FeCdO₃ (Pnma, orthorhombic) by r2SCAN meta-GGA => density 6.88 g/cm³, energy above competing phases 16 meV/atom, cohesive energy 4.20 eV/atom, states at Fermi level 0.08 per eV per atom
Rb2K2ZrPo4 (P23) by r2SCAN meta-GGA => density 4.57 g/cm³, energy above competing phases -7 meV/atom, cohesive energy 3.01 eV/atom
Mn₂ZrScSi₂ (P2₁/c, monoclinic) by r2SCAN meta-GGA => density 5.11 g/cm³, energy above competing phases 0 meV/atom, cohesive energy 4.98 eV/atom, states at Fermi level 0.41 per eV per atom
Ga₂FeS₅ (Pmn2₁, orthorhombic) by r2SCAN+rVV10 => density 3.63 g/cm³, energy above competing phases 161 meV/atom, cohesive energy 3.86 eV/atom
Cu2SiO4 (I41/amd) by r2SCAN+U => density 5.07 g/cm³, energy above competing phases 52 meV/atom
Ni3IrO6 (R3) by r2SCAN+U => density 7.69 g/cm³
FeZnOCl₃ (P2₁/c, monoclinic) by r2SCAN+U+rVV10 => density 3.01 g/cm³, energy above competing phases 78 meV/atom
TiCo₃S₅ (P3̄m1, trigonal), treated as non-magnetic by r2SCAN+rVV10 => density 4.76 g/cm³, cohesive energy 4.73 eV/atom, states at Fermi level 0.476 per eV per atom